DFT results

compound  space group  theory  result
La3Au2N  C2/c  DFT-r2SCAN  intensity reflection coefficient at 450 nm 30 %; intensity reflection coefficient at 550 nm 36 %; intensity reflection coefficient at 633 nm 44 %; intensity reflection coefficient at 650 nm 45 %
SrPt6Au6  Immm  DFT-r2SCAN  real part of the relative permittivity at 633 nm -7.2; ε2 at 633 nm 17
BaAgMgF7  P21/c  DFT-r2SCAN  net magnetization 0.0 Bohr magnetons per atom
ScCoC  C2/m  DFT-r2SCAN  ⟨q_Bader⟩(Sc) 1.59 e; ⟨q_Bader⟩(Co) -0.10 e; ⟨q_Bader⟩(C) -1.50 e